Co4GeSi3 (R3), +2% uniaxial strain along [11-20]; GFN1-xTB (tight binding); volume 12 Å³/atom
ordered NiGe$_{0.25}$Si$_{0.75}$ (P2$_1$, No. 4), -3% (001) biaxial strain; DFT (PBEsol); density of states within about 0.4 eV of the Fermi level 0.270 states/eV per atom; energy relative to the unstrained cell 8.697 meV/atom; mean in-plane stress, positive in tension -2.875 GPa
InScO$_3$ (P3m1, No. 156); GW (G₀W₀@PBE); computed band gap 3.4 eV
Ag$_2$BiSn (P$\bar{6}$m2, No. 187); DFT (PBE); volume 24 Å³/atom